DFT results

Compound, Space group, Method, Nearest neighbours (Cs–O) [Å], Nearest neighbours (Cs–Au) [Å], Nearest neighbours (Cs–I) [Å]
Au2Cs5OI, "Immm, orthorhombic", r2SCAN+rVV10, 2.84, 3.49, 4.06